Relaxed structures from a DFT study of Ga on Si's site at the perfect screw dislocation in Si (Fd-3m)

They can include metastable forms and reference structures, such as a clean host or a free molecule. Learned potentials proposed many of the starting structures, and made any amorphous part.

The defect in the dipole's cell (GaSi575, charge +1), relaxed in r2SCAN:
576
Lattice="20.3435 -18.8596 1.9249 19.8426 18.8596 -1.9245 0 0 15.3992" pbc="T T T"
Si 28.892 9.815 -0.954
Si 13.282 8.965 -0.69
Si 26.655 9.079 -0.734
Si 13.277 6.609 -0.624
Si 15.502 9.771 -0.551
Si 24.411 13.01 -0.576
Si 17.763 5.877 -0.462
Si 24.44 5.928 -0.533
Si 19.981 6.682 -0.451
Si 19.973 9.04 -0.494
Si 22.194 9.844 -0.537
Si 15.5 12.129 -0.517
Si 22.188 12.204 -0.485
Si 17.719 12.933 -0.444
Si 17.79 3.521 -0.32
Si 17.698 15.289 -0.311
Si 19.91 16.105 -0.292
Si 13.568 -0.452 0.049
Si 15.733 0.363 -0.028
Si 39.057 0.385 0.012
Si 19.85 18.458 -0.042
Si 5.595 0.443 0.08
Si 28.791 0.528 0.307
Si 24.629 -3.504 0.371
Si 13.503 -2.811 0.361
Si 5.486 2.787 0.359
Si 34.523 3.466 0.394
Si 26.838 -2.7 0.518
Si 32.305 2.643 0.52
Si 11.318 -3.702 0.644
Si 7.716 3.512 0.609
Si 11.307 -6.021 0.721
Si 7.709 5.886 0.704
Si 29.142 -6.671 0.832
Si 30.017 6.669 0.85
Si 30.023 9.028 0.923
Si 9.054 -6.686 1.044
Si 9.925 9.02 0.968
Si 9.923 6.656 1.05
Si 31.363 -5.907 1.174
Si 27.752 3.694 1.242
Si 27.763 6.011 1.168
Si 12.16 9.766 1.193
Si 25.546 9.851 1.24
Si 31.339 -3.554 1.252
Si 12.202 2.679 1.35
Si 14.408 5.844 1.345
Si 25.544 12.215 1.3
Si 6.762 -2.663 1.377
Si 16.63 6.644 1.439
Si 23.325 6.707 1.404
Si 16.624 9.002 1.389
Si 23.318 9.066 1.371
Si 18.845 9.806 1.431
Si 14.376 12.913 1.397
Si 4.543 -3.486 1.499
Si 33.565 -2.813 1.535
Si 25.571 2.796 1.527
Si 14.422 3.485 1.493
Si 21.105 5.905 1.48
Si 18.837 12.163 1.475
Si 21.055 12.968 1.463
Si 10.283 -0.549 1.604
Si 18.917 2.737 1.637
Si 21.128 3.547 1.614
Si 21.028 15.323 1.604
Si 33.457 -0.466 1.833
Si 25.508 0.437 1.842
Si 23.343 -0.378 1.912
Si 2.196 0.418 1.906
Si 12.402 0.354 1.884
Si 18.989 0.385 1.904
Si 35.685 0.353 1.918
Si 16.782 -0.43 1.954
Si 6.674 -0.338 2.027
Si 19.157 -16.123 2.185
Si 21.367 -15.307 2.203
Si 21.286 -3.536 2.205
Si 16.832 -2.784 2.187
Si 21.347 -12.952 2.335
Si 19.092 -6.698 2.339
Si 21.31 -5.891 2.349
Si 14.62 -3.587 2.291
Si 23.497 -2.721 2.25
Si 35.655 2.7 2.271
Si 4.361 3.577 2.285
Si 16.881 -12.222 2.376
Si 23.564 -12.149 2.409
Si 16.876 -9.862 2.428
Si 23.563 -9.793 2.439
Si 19.098 -9.056 2.384
Si 14.632 -5.944 2.423
Si 14.658 -13.028 2.469
Si 25.79 -6.635 2.505
Si 28.014 -3.489 2.511
Si 10.153 -2.773 2.512
Si 12.415 -9.091 2.626
Si 25.78 -8.985 2.578
Si 12.417 -6.742 2.632
Si 31.155 3.48 2.565
Si 28.014 -5.843 2.688
Si 8.811 2.869 2.656
Si 31.155 5.845 2.7
Si 28.814 0.581 2.835
Si 8.708 0.563 2.931
Si 28.894 9.828 2.903
Si 7.934 -5.867 3.036
Si 11.057 5.852 3.042
Si 32.503 -6.743 3.11
Si 28.9 2.884 3.084
Si 26.663 9.074 3.144
Si 7.945 -3.498 3.154
Ga 30.238 -2.742 3.229
Si 11.058 3.485 3.184
Si 13.281 6.634 3.23
Si 26.665 6.716 3.158
Si 13.276 8.996 3.165
Si 24.441 5.932 3.326
Si 15.502 9.781 3.3
Si 22.192 9.838 3.311
Si 15.496 12.138 3.331
Si 24.408 13 3.263
Si 17.756 5.87 3.385
Si 19.976 6.676 3.395
Si 19.97 9.035 3.353
Si 22.186 12.197 3.361
Si 17.715 12.941 3.407
Si 34.703 -3.59 3.453
Si 3.394 -2.717 3.48
Si 15.563 2.699 3.473
Si 17.779 3.512 3.525
Si 24.46 3.577 3.453
Si 17.692 15.299 3.541
Si 36.918 -2.786 3.553
Si 22.249 2.769 3.559
Si 19.904 16.109 3.562
Si 26.779 -0.337 3.708
Si 3.241 -0.376 3.821
Si 36.871 -0.431 3.79
Si 15.604 0.355 3.83
Si 22.296 0.417 3.828
Si 39.077 0.384 3.836
Si 19.831 18.46 3.832
Si 13.379 -0.458 3.931
Si 20.106 -0.4 3.855
Si 5.406 0.438 3.898
Si 32.484 0.366 3.881
Si 22.495 -16.092 4.102
Si 18.028 -15.347 4.141
Si 17.956 -3.567 4.125
Si 20.166 -2.753 4.103
Si 24.656 -3.476 4.233
Si 13.489 -2.803 4.21
Si 30.368 -0.51 4.194
Si 5.472 2.797 4.21
Si 18.008 -12.988 4.281
Si 24.689 -12.928 4.336
Si 20.227 -12.179 4.269
Si 20.224 -9.82 4.31
Si 15.757 -6.725 4.335
Si 22.446 -6.653 4.296
Si 17.975 -5.923 4.259
Si 26.88 -2.665 4.334
Si 34.524 3.497 4.254
Si 13.541 -12.242 4.439
Si 15.759 -9.083 4.368
Si 22.445 -9.013 4.351
Si 24.668 -5.841 4.39
Si 32.311 2.689 4.399
Si 26.911 -12.144 4.508
Si 13.54 -9.889 4.505
Si 26.914 -9.789 4.517
Si 11.257 -3.526 4.459
Si 7.656 3.687 4.496
Si 11.266 -5.902 4.557
Si 7.669 6.006 4.568
Si 29.154 -6.666 4.676
Si 30.022 6.65 4.691
Si 29.141 -9.027 4.761
Si 9.929 9.031 4.816
Si 30.02 9.013 4.767
Si 9.05 -6.668 4.903
Si 9.92 6.672 4.894
Si 31.408 -6.012 5.033
Si 27.805 5.886 5.038
Si 31.443 -3.698 5.102
Si 27.815 3.513 5.135
Si 12.162 9.769 5.074
Si 25.532 9.873 5.088
Si 6.772 -2.696 5.197
Si 12.212 2.65 5.226
Si 14.407 5.832 5.192
Si 16.625 9 5.236
Si 23.313 9.068 5.222
Si 25.53 12.227 5.153
Si 4.55 -3.502 5.336
Si 14.431 3.468 5.346
Si 21.098 5.908 5.329
Si 16.629 6.639 5.289
Si 23.316 6.709 5.255
Si 18.847 9.805 5.279
Si 18.842 12.164 5.32
Si 14.382 12.913 5.256
Si 21.062 12.972 5.31
Si 33.609 -2.818 5.402
Si 25.585 2.785 5.378
Si 21.04 15.33 5.449
Si 8.688 0.533 5.453
Si 18.908 2.738 5.482
Si 21.12 3.551 5.461
Si 33.661 -0.453 5.703
Si 6.57 -0.372 5.732
Si 18.969 0.384 5.729
Si 25.696 0.439 5.655
Si 16.78 -0.433 5.756
Si 23.471 -0.371 5.755
Si 2.195 0.416 5.805
Si 35.825 0.361 5.774
Si 12.298 0.324 5.878
Si 19.165 -16.124 6.029
Si 21.376 -15.313 6.048
Si 16.825 -2.785 6.026
Si 14.615 -3.593 6.135
Si 21.297 -3.525 6.058
Si 23.512 -2.714 6.108
Si 35.677 2.704 6.112
Si 4.357 3.576 6.141
Si 21.355 -12.955 6.183
Si 16.887 -12.208 6.229
Si 19.102 -9.047 6.236
Si 19.098 -6.69 6.192
Si 21.317 -5.883 6.2
Si 14.668 -13.008 6.33
Si 23.573 -12.151 6.258
Si 16.882 -9.85 6.28
Si 23.57 -9.794 6.288
Si 14.631 -5.949 6.264
Si 12.408 -9.091 6.448
Si 25.795 -9.007 6.42
Si 12.408 -6.733 6.434
Si 25.796 -6.644 6.35
Si 28.034 -3.49 6.381
Si 8.819 2.756 6.362
Si 31.13 3.48 6.439
Si 28.02 -5.856 6.536
Si 10.162 -2.883 6.504
Si 31.138 5.849 6.559
Si 30.364 -0.563 6.677
Si 28.892 9.814 6.746
Si 10.264 -0.577 6.782
Si 7.918 -5.862 6.894
Si 30.281 -2.878 6.93
Si 11.04 5.846 6.883
Si 32.506 -6.74 7.007
Si 7.914 -3.497 7.032
Si 11.027 3.478 7.005
Si 26.655 6.727 6.961
Si 13.285 8.958 7.011
Si 26.656 9.076 6.967
Si 28.921 2.755 7.08
Si 13.278 6.604 7.077
Si 15.502 9.77 7.149
Si 24.412 13.01 7.124
Si 17.763 5.877 7.237
Si 24.441 5.926 7.167
Si 19.981 6.682 7.249
Si 19.973 9.041 7.205
Si 22.195 9.845 7.163
Si 15.503 12.129 7.181
Si 22.188 12.205 7.214
Si 34.726 -3.59 7.316
Si 3.414 -2.718 7.322
Si 15.58 2.705 7.331
Si 24.455 3.57 7.297
Si 17.721 12.933 7.256
Si 36.93 -2.783 7.42
Si 22.242 2.767 7.399
Si 17.79 3.521 7.379
Si 17.709 15.29 7.392
Si 19.917 16.106 7.409
Si 32.398 0.324 7.58
Si 22.291 0.412 7.631
Si 13.568 -0.452 7.748
Si 3.371 -0.374 7.679
Si 20.084 -0.401 7.681
Si 26.674 -0.369 7.703
Si 36.875 -0.431 7.688
Si 15.733 0.363 7.671
Si 39.062 0.387 7.711
Si 19.853 18.459 7.658
Si 5.595 0.442 7.779
Si 20.156 -2.753 7.948
Si 22.489 -16.089 7.963
Si 18.042 -15.338 7.987
Si 17.946 -3.562 7.971
Si 28.79 0.535 8.004
Si 18.016 -12.982 8.128
Si 20.233 -12.177 8.115
Si 22.444 -6.658 8.146
Si 17.967 -5.92 8.108
Si 24.656 -3.499 8.084
Si 13.501 -2.812 8.06
Si 5.486 2.787 8.058
Si 34.527 3.471 8.093
Si 24.69 -12.927 8.195
Si 20.227 -9.82 8.158
Si 15.753 -9.081 8.219
Si 22.447 -9.016 8.199
Si 15.748 -6.723 8.186
Si 24.666 -5.858 8.238
Si 26.879 -2.695 8.22
Si 32.31 2.649 8.22
Si 13.527 -12.231 8.292
Si 11.316 -3.702 8.344
Si 7.716 3.512 8.308
Si 26.904 -12.125 8.405
Si 13.525 -9.866 8.353
Si 26.91 -9.774 8.393
Si 11.306 -6.021 8.42
Si 7.709 5.886 8.402
Si 29.149 -6.664 8.529
Si 30.018 6.669 8.549
Si 29.145 -9.028 8.615
Si 30.022 9.028 8.624
Si 9.054 -6.687 8.744
Si 9.923 6.654 8.749
Si 9.925 9.017 8.666
Si 31.364 -5.898 8.883
Si 27.757 3.685 8.947
Si 27.765 6.004 8.872
Si 12.161 9.759 8.892
Si 25.546 9.85 8.94
Si 31.354 -3.521 8.974
Si 12.201 2.678 9.049
Si 14.409 5.839 9.044
Si 25.544 12.215 9
Si 6.763 -2.663 9.077
Si 16.63 6.643 9.14
Si 23.325 6.707 9.103
Si 16.625 9.002 9.089
Si 23.318 9.065 9.071
Si 18.845 9.805 9.131
Si 14.378 12.911 9.096
Si 4.544 -3.485 9.198
Si 33.587 -2.803 9.235
Si 25.571 2.794 9.227
Si 14.423 3.481 9.193
Si 21.105 5.904 9.179
Si 18.837 12.163 9.175
Si 21.055 12.968 9.163
Si 10.283 -0.549 9.303
Si 18.916 2.736 9.336
Si 21.128 3.545 9.314
Si 21.032 15.323 9.306
Si 33.479 -0.457 9.522
Si 25.505 0.434 9.539
Si 23.34 -0.379 9.613
Si 2.198 0.419 9.606
Si 12.402 0.354 9.583
Si 18.988 0.384 9.603
Si 35.702 0.358 9.616
Si 16.781 -0.43 9.653
Si 6.674 -0.338 9.726
Si 19.16 -16.119 9.884
Si 21.369 -15.304 9.902
Si 21.284 -3.537 9.902
Si 16.829 -2.785 9.885
Si 23.494 -2.722 9.947
Si 21.35 -12.948 10.035
Si 19.091 -6.698 10.038
Si 21.309 -5.892 10.047
Si 14.618 -3.588 9.99
Si 35.658 2.703 9.971
Si 4.361 3.577 9.985
Si 16.883 -12.22 10.076
Si 23.567 -12.144 10.109
Si 16.877 -9.86 10.127
Si 23.568 -9.786 10.139
Si 19.098 -9.056 10.083
Si 14.631 -5.944 10.123
Si 14.661 -13.025 10.169
Si 25.795 -6.623 10.207
Si 10.152 -2.773 10.212
Si 12.415 -9.092 10.326
Si 25.787 -8.979 10.277
Si 12.416 -6.742 10.332
Si 28.046 -3.489 10.268
Si 31.156 3.48 10.262
Si 28.031 -5.857 10.396
Si 8.811 2.869 10.355
Si 31.153 5.845 10.401
Si 28.804 0.563 10.517
Si 8.708 0.563 10.631
Si 28.894 9.828 10.602
Si 7.934 -5.867 10.735
Si 11.057 5.849 10.741
Si 32.507 -6.75 10.804
Si 28.908 2.869 10.791
Si 26.663 9.074 10.845
Si 7.944 -3.498 10.854
Si 30.254 -2.769 10.918
Si 11.058 3.483 10.883
Si 13.282 6.629 10.929
Si 26.665 6.716 10.858
Si 13.278 8.989 10.862
Si 24.441 5.932 11.025
Si 15.501 9.779 11
Si 22.192 9.837 11.011
Si 15.494 12.137 11.033
Si 24.408 13.001 10.963
Si 17.756 5.869 11.085
Si 19.976 6.675 11.095
Si 19.97 9.034 11.053
Si 22.186 12.196 11.061
Si 17.714 12.94 11.108
Si 34.713 -3.591 11.153
Si 3.396 -2.716 11.181
Si 15.564 2.697 11.173
Si 17.779 3.51 11.225
Si 24.459 3.576 11.152
Si 17.694 15.297 11.243
Si 36.926 -2.786 11.253
Si 22.248 2.768 11.259
Si 19.905 16.109 11.262
Si 26.77 -0.338 11.413
Si 3.241 -0.376 11.522
Si 36.877 -0.431 11.491
Si 15.604 0.354 11.531
Si 22.293 0.417 11.528
Si 39.082 0.385 11.536
Si 19.831 18.459 11.534
Si 13.378 -0.458 11.63
Si 20.104 -0.401 11.555
Si 5.406 0.438 11.598
Si 32.498 0.353 11.567
Si 22.495 -16.091 11.802
Si 18.031 -15.345 11.841
Si 17.951 -3.568 11.822
Si 20.16 -2.754 11.798
Si 30.379 -0.549 11.845
Si 24.64 -3.484 11.931
Si 13.488 -2.803 11.91
Si 5.472 2.796 11.91
Si 18.008 -12.987 11.981
Si 24.688 -12.929 12.035
Si 20.228 -12.179 11.969
Si 20.223 -9.821 12.009
Si 15.756 -6.726 12.034
Si 22.441 -6.655 11.995
Si 17.973 -5.924 11.958
Si 34.519 3.484 11.955
Si 13.54 -12.244 12.139
Si 15.758 -9.084 12.068
Si 22.444 -9.015 12.05
Si 24.663 -5.847 12.091
Si 26.859 -2.665 12.051
Si 32.298 2.678 12.099
Si 26.909 -12.147 12.207
Si 13.539 -9.89 12.205
Si 26.911 -9.792 12.217
Si 11.256 -3.526 12.159
Si 7.656 3.686 12.195
Si 11.266 -5.902 12.257
Si 7.668 6.004 12.268
Si 29.147 -6.684 12.385
Si 30.021 6.651 12.392
Si 29.139 -9.041 12.464
Si 9.927 9.024 12.519
Si 30.02 9.014 12.467
Si 9.05 -6.668 12.603
Si 9.919 6.667 12.595
Si 31.399 -6.023 12.718
Si 27.805 5.885 12.737
Si 31.41 -3.703 12.775
Si 27.816 3.51 12.836
Si 12.159 9.767 12.764
Si 25.531 9.875 12.786
Si 6.773 -2.695 12.898
Si 12.211 2.649 12.926
Si 14.408 5.831 12.892
Si 16.625 8.999 12.937
Si 23.313 9.068 12.921
Si 25.53 12.228 12.852
Si 4.551 -3.501 13.037
Si 14.431 3.467 13.047
Si 21.098 5.908 13.028
Si 16.629 6.639 12.989
Si 23.316 6.709 12.954
Si 18.847 9.804 12.979
Si 18.841 12.163 13.021
Si 14.377 12.913 12.957
Si 21.061 12.971 13.01
Si 33.596 -2.816 13.084
Si 25.583 2.787 13.078
Si 21.038 15.329 13.15
Si 8.688 0.533 13.153
Si 18.908 2.737 13.182
Si 21.119 3.551 13.16
Si 33.661 -0.456 13.403
Si 6.57 -0.371 13.432
Si 18.968 0.384 13.429
Si 25.692 0.443 13.361
Si 16.779 -0.434 13.457
Si 23.466 -0.371 13.455
Si 2.194 0.416 13.505
Si 35.826 0.358 13.473
Si 12.298 0.323 13.578
Si 19.166 -16.124 13.729
Si 21.377 -15.313 13.748
Si 16.825 -2.786 13.726
Si 14.614 -3.593 13.835
Si 21.284 -3.529 13.753
Si 23.495 -2.716 13.799
Si 35.675 2.699 13.813
Si 4.357 3.575 13.84
Si 21.354 -12.957 13.883
Si 16.883 -12.214 13.929
Si 19.099 -9.051 13.935
Si 19.094 -6.693 13.892
Si 21.312 -5.886 13.899
Si 14.662 -13.017 14.03
Si 23.572 -12.153 13.958
Si 16.878 -9.855 13.979
Si 23.566 -9.797 13.988
Si 14.631 -5.949 13.964
Si 12.408 -9.091 14.148
Si 25.792 -9.012 14.121
Si 12.408 -6.733 14.134
Si 25.787 -6.651 14.051
Si 28.01 -3.497 14.09
Si 8.819 2.756 14.063
Si 31.124 3.478 14.141
Si 28.01 -5.864 14.242
Si 10.163 -2.883 14.205
Si 31.136 5.848 14.259
Si 30.358 -0.587 14.366
Si 10.264 -0.577 14.482
Si 7.918 -5.862 14.594
Si 30.262 -2.897 14.62
Si 11.04 5.846 14.584
Si 32.502 -6.744 14.699
Si 7.915 -3.497 14.733
Si 11.027 3.478 14.705
Si 26.653 6.732 14.657
Si 28.917 2.749 14.783
Si 34.706 -3.592 15.012
Si 3.413 -2.718 15.022
Si 15.58 2.706 15.032
Si 24.454 3.572 14.997
Si 36.917 -2.784 15.112
Si 22.241 2.769 15.099
Si 32.391 0.315 15.276
Si 22.29 0.414 15.332
Si 3.371 -0.375 15.379
Si 20.084 -0.401 15.382
Si 26.671 -0.371 15.404
Si 36.867 -0.434 15.391
Si 20.157 -2.752 15.648
Si 22.489 -16.09 15.663
Si 18.04 -15.341 15.686
Si 17.946 -3.563 15.672
Si 18.014 -12.986 15.828
Si 20.231 -12.18 15.815
Si 22.438 -6.663 15.844
Si 17.967 -5.92 15.808
Si 24.688 -12.93 15.895
Si 20.223 -9.824 15.857
Si 15.752 -9.083 15.919
Si 22.443 -9.02 15.898
Si 15.748 -6.724 15.886
Si 24.658 -5.861 15.938
Si 13.526 -12.233 15.992
Si 26.903 -12.129 16.105
Si 13.525 -9.867 16.053
Si 26.906 -9.78 16.094
Si 29.141 -9.032 16.316
